First-principles data

Task: estimate the r2SCAN meta-GGA result for N₉ScTi₉ in P-1, no. 2.
Answer: electric field gradient V_zz at Sc 0.19 ×10²¹ V/m², Sc-site field-gradient asymmetry parameter 0.22, Sc NQCC (absolute value) 1.02 MHz and highest NQR transition frequency for Sc 0.218 MHz